Formula; Symmetry; System; Theory; Electron effective mass [m0]
CdInAlO4; R3m; +1.5% biaxial strain in the (0001) plane; DFT-LDA; 0.22